Compound & Case & Method & Result \\
\hline
gaseous NbOCl3⁺ & doublet, cation of: trichlorooxoniobium & ωB97X-D3(BJ) & r(Nb-O) 1.858 Å; shortest Nb–Cl bond length (central atom to ligand) 2.187 Å; longest Nb–Cl distance from the central atom to a ligand 2.193 Å; smallest chlorine–niobium–chlorine angle 109 degrees; maximum bond angle θ(Cl-Nb-Cl) 112 degrees; minimum bond angle θ(Cl–Nb–O) 105 degrees \\
gaseous NbO2⁺ & singlet, cation of: niobium dioxide & ωB97X-D3(BJ) & niobium–oxygen distance (centre to ligand) 1.659 Å; angle between two Nb–O bonds 104 degrees \\